First-principles data

Calculations on the initial uptake of dichlorobis(cyclopentadienyl)hafnium after the inhibitor acetylacetone (enol) (100 Pa; a full layer wherever it stays) on clean W(110) vs. amorphous SiO2 with 4.1 OH/nm² (precursor gas at 10 Pa) with transition-state theory on r2SCAN+rVV10 (no better than guessing on published processes) (remark: this method missed its lab check on sticking probabilities; first steps on ideal surfaces, not a film's selectivity; one patch of a glass that a learned potential made; the limits are for a further step that takes 1 s or no time; the reference surface relaxed to a lower form; the slab has a lower form; this approach missed its lab check on selectivity; uptake on SiO2 may be too low; uptake on W(110) may be too high) yield a log10 uptake-rate ratio, W(110) over SiO2, at 150 °C (lower bound) of -16.6, a log10 uptake-rate ratio, W(110) over SiO2, at 250 °C (lower bound) of -14.0, a log10 uptake-rate ratio, W(110) over SiO2, at 350 °C (lower bound) of -13.7, an upper bound for the uptake rate on W(110) relative to that on SiO2, as log10, at 150 °C of -3.4, an upper bound for the uptake rate on W(110) relative to that on SiO2, as log10, at 250 °C of -2.5 and an upper bound for the uptake rate on W(110) relative to that on SiO2, as log10, at 350 °C of -1.9.